1. the reaction CH2NCH2* → CH2N* + CH2* on Hf/N-terminated HfN(100): harmonic transition-state theory on optB88-vdW//rev-vdW-DF2 (remark: the same calculation in rev-vdW-DF2 missed its lab check on barriers; the program warned about an electronic state) base-10 logarithm of the forward reaction rate constant in s⁻¹ at 200 °C 3.6, base-10 logarithm of the forward reaction rate constant in s⁻¹ at 300 °C 5.3, base-10 logarithm of the forward reaction rate constant in s⁻¹ at 400 °C 6.4, log10 k<sub>b</sub> (s⁻¹ per site, unit coverages) at 300 °C 5.0